Relaxed structures from a DFT study of the reaction HCOOH* → CHOH* + O* on Ir(111) precovered with 2.9 CH2CHCH2 per nm²

They can include metastable forms and reference structures, such as a clean host or a free molecule. Learned potentials proposed many of the starting structures, and made any amorphous part.

A slab (C9H15Ir96), relaxed in rev-vdW-DF2 with the first 64 atoms held:
120
Lattice="10.9144 0 0 -5.4572 9.4522 0 0 0 27.5" pbc="T T F"
Ir 1.364 0.788 6
Ir 4.093 0.788 6
Ir 6.822 0.788 6
Ir 9.55 0.788 6
Ir 0 3.151 6
Ir 2.729 3.151 6
Ir 5.457 3.151 6
Ir 8.186 3.151 6
Ir -1.364 5.514 6
Ir 1.364 5.514 6
Ir 4.093 5.514 6
Ir 6.822 5.514 6
Ir -2.729 7.877 6
Ir 0 7.877 6
Ir 2.729 7.877 6
Ir 5.457 7.877 6
Ir 0 0 8.228
Ir 2.729 0 8.228
Ir 5.457 0 8.228
Ir 8.186 0 8.228
Ir -1.364 2.363 8.228
Ir 1.364 2.363 8.228
Ir 4.093 2.363 8.228
Ir 6.822 2.363 8.228
Ir -2.729 4.726 8.228
Ir 0 4.726 8.228
Ir 2.729 4.726 8.228
Ir 5.457 4.726 8.228
Ir -4.093 7.089 8.228
Ir -1.364 7.089 8.228
Ir 1.364 7.089 8.228
Ir 4.093 7.089 8.228
Ir 0 1.575 10.456
Ir 2.729 1.575 10.456
Ir 5.457 1.575 10.456
Ir 8.186 1.575 10.456
Ir -1.364 3.938 10.456
Ir 1.364 3.938 10.456
Ir 4.093 3.938 10.456
Ir 6.822 3.938 10.456
Ir -2.729 6.301 10.456
Ir 0 6.301 10.456
Ir 2.729 6.301 10.456
Ir 5.457 6.301 10.456
Ir -4.093 8.665 10.456
Ir -1.364 8.665 10.456
Ir 1.364 8.665 10.456
Ir 4.093 8.665 10.456
Ir 1.364 0.788 12.684
Ir 4.093 0.788 12.684
Ir 6.822 0.788 12.684
Ir 9.55 0.788 12.684
Ir 0 3.151 12.684
Ir 2.729 3.151 12.684
Ir 5.457 3.151 12.684
Ir 8.186 3.151 12.684
Ir -1.364 5.514 12.684
Ir 1.364 5.514 12.684
Ir 4.093 5.514 12.684
Ir 6.822 5.514 12.684
Ir -2.729 7.877 12.684
Ir 0 7.877 12.684
Ir 2.729 7.877 12.684
Ir 5.457 7.877 12.684
Ir -1.355 2.373 14.882
Ir 1.38 2.371 14.931
Ir 4.089 2.35 14.888
Ir 6.82 2.377 14.899
Ir -2.734 4.74 14.895
Ir 0.014 4.733 14.93
Ir 2.732 4.72 14.893
Ir 5.469 4.732 14.925
Ir -4.09 7.095 14.924
Ir -1.347 7.082 14.947
Ir 1.364 7.081 14.896
Ir 4.113 7.066 14.933
Ir -5.436 9.444 14.893
Ir -2.726 9.441 14.923
Ir -0.009 9.444 14.891
Ir 2.731 9.447 14.896
Ir -0.047 1.587 17.045
Ir 5.482 1.585 17.041
Ir 8.195 1.568 17.069
Ir -1.39 3.917 17.057
Ir 4.08 3.902 17.051
Ir -2.711 6.315 17.054
Ir 2.751 6.311 17.053
Ir -4.135 8.698 17.141
Ir 1.388 8.684 17.058
Ir 4.076 8.682 17.063
Ir 2.753 1.558 17.183
Ir 1.373 3.899 17.182
Ir 6.828 3.912 17.17
Ir -0.014 6.308 17.191
Ir -1.315 8.686 17.16
Ir 5.448 6.295 17.282
C 2.735 0.671 19.171
C -3.978 9.313 19.184
C -1.508 9.257 19.205
C 1.339 4.007 19.323
C 6.693 4.241 19.268
C 1.239 5.441 19.273
C 6.439 5.689 19.279
C 0.024 6.202 19.335
H 2.175 6.017 19.358
C 5.148 6.278 19.417
H 0.593 0.431 19.501
H -3.602 6.335 19.452
H 4.854 0.324 19.554
H 0.461 3.479 19.714
H 2.29 3.623 19.706
H 5.863 3.643 19.669
H 7.649 3.959 19.727
H 4.332 5.612 19.713
H -0.858 5.671 19.713
H 0.134 7.218 19.724
H 2.753 1.556 19.83
H 5.066 7.296 19.803
H -1.657 8.324 19.774
H -3.892 8.394 19.791
